Calculated properties

Task: estimate the DFT-PBE result for a (110)-oriented HfTaC2 surface (space group P4/mmm) (6.8-Å-thick slab).
Answer: vacuum work function 3.17 eV

Q: What does DFT-PBE give for a sheet of WMoTe4?
A: The vacuum work function is 4.44 eV.

Task: estimate the DFT (r2SCAN) result for a thin (001)-oriented layer of ordered W0.5Mo0.5 (roughly 10 Å in thickness, a {211} face of the cubic parent, outermost tungsten substituted with niobium).
Answer: vacuum work function 3.60 eV

Q: What does DFT (LDA) give for a (100)-oriented SrCuNiAs2 surface (space group I-4m2) (4.1-Å-thick slab)?
A: The vacuum work function is 3.92 eV.

Task: estimate the DFT-PBEsol result for a (001)-oriented monoclinic Cr3Se4 surface (17.2-Å-thick slab).
Answer: vacuum work function 4.83 eV

Task: estimate the PBE+D3(BJ) result for a sheet of SnSTe (space group P3m1) (1 layer) (remark: doubtful).
Answer: vacuum work function 4.75 eV

Task: estimate the r2SCAN+D3(BJ) result for a thin (100)-oriented layer of BaAl4 (film thickness ~9 Å).
Answer: vacuum work function 3.52 eV

Q: What does DFT (r2SCAN) give for a (100)-oriented Hf5ZrN6 surface (space group C2/m) (9.7-Å-thick slab)?
A: The vacuum work function is 3.52 eV.

Task: estimate the DFT (LDA) result for I substituting for Te (3-fold site) in a sheet of GeBi2Te4 (1 in 16) (remark: doubtful).
Answer: vacuum work function 4.27 eV

Task: estimate the DFT-PBE result for a (001)-oriented rocksalt CdSe surface (14.3-Å-thick slab).
Answer: vacuum work function 5.05 eV

Task: estimate the DFT-PBEsol result for a thin (111)-oriented layer of YIn3 (approximately 10 Å thick, with Mg on the outermost In sites).
Answer: vacuum work function 3.59 eV

Task: estimate the DFT-PBEsol result for the (100) surface of SrCu2O3 (space group Pmmn) (8.0 Å film).
Answer: vacuum work function 4.29 eV

Task: estimate the vdW-DF-cx result for a (0001)-oriented Cu3Sn surface (space group P6_3/mmc) (6.4-Å-thick slab).
Answer: vacuum work function 4.58 eV

Q: What does DFT (LDA) give for a (110) film of PtNiSi2 (about 9 Å thick)?
A: The vacuum work function is 5.10 eV.

Task: estimate the DFT (r2SCAN) result for a (11-20)-oriented AuCuSn2 surface (space group P-6m2) (6.3-Å-thick slab).
Answer: vacuum work function 4.33 eV

Task: estimate the DFT-PBE result for the (11-20) surface of Si2CGe (space group R3m) (5.2 Å film).
Answer: vacuum work function 4.79 eV

Task: estimate the DFT-PBE result for the (001) surface of CoCu2 (space group I4/mmm) (22.0 Å film).
Answer: vacuum work function 4.58 eV

Task: estimate the r2SCAN+rVV10 result for a (11-20)-oriented Hf2Zr2C3N surface (space group R-3m) (4.9-Å-thick slab).
Answer: vacuum work function 3.48 eV

Q: What does DFT (r2SCAN) give for a (110) film of RuAl (about 12 Å thick, with Ti for the outermost Al)?
A: The vacuum work function is 4.75 eV.

Q: What does DFT (r2SCAN) give for a (10-10)-oriented α-Y surface (12.5-Å-thick slab)?
A: The vacuum work function is 3.38 eV.
When Y (hcp, P63/mmc) is measured, the work function is 3.1 eV (polycrystal).

Q: What does DFT (r2SCAN) give for the (010) surface of ZrTiSi4 (space group Amm2) (9.0 Å film)?
A: The vacuum work function is 4.43 eV.

Task: estimate the DFT-PBE result for the (110) surface of LiPd2Sn (space group Fm-3m) (6.7 Å film).
Answer: vacuum work function 4.07 eV

Task: estimate the PBE+D4 result for a neutral Br vacancy in a sheet of Ca2CuO2Br2 (28 atoms per supercell) (remark: doubtful).
Answer: vacuum work function 4.52 eV

Q: What does DFT-PBEsol give for a (110)-oriented Heusler Ru2FeSn surface (4.3-Å-thick slab)?
A: The vacuum work function is 4.66 eV.

Q: What does PBE+D3(BJ) give for a (010)-oriented AgCuAl2 surface (space group Cm) (7.4-Å-thick slab)?
A: The vacuum work function is 4.14 eV.

Task: estimate the r2SCAN+rVV10 result for a (100)-oriented LaPd2Ge2 surface (space group I4/mmm) (8.7-Å-thick slab).
Answer: vacuum work function 4.08 eV

Task: estimate the DFT-PBEsol result for the (010) surface of Ni2GeSi (space group P21/m) (5.1 Å film).
Answer: vacuum work function 4.61 eV

Task: estimate the DFT-PBE result for a (001)-oriented rutile-type VF2 surface (6.6-Å-thick slab).
Answer: vacuum work function 2.58 eV

Q: What does DFT (r2SCAN) give for a (11-20)-oriented MnFeNi surface (space group P3m1) (4.9-Å-thick slab) (remark: doubtful)?
A: The vacuum work function is 4.50 eV.

Q: What does DFT-PBE give for a (10-10) film of TiS (about 8 Å thick, with Se for the outermost S)?
A: The vacuum work function is 4.02 eV.

Task: estimate the DFT (r2SCAN) result for a (110)-oriented fluorite-type ScH2 surface (8.4-Å-thick slab).
Answer: vacuum work function 2.08 eV

Task: estimate the DFT-PBEsol result for a (110)-oriented PdFe3 surface (space group Fm-3m) (6.2-Å-thick slab).
Answer: vacuum work function 4.84 eV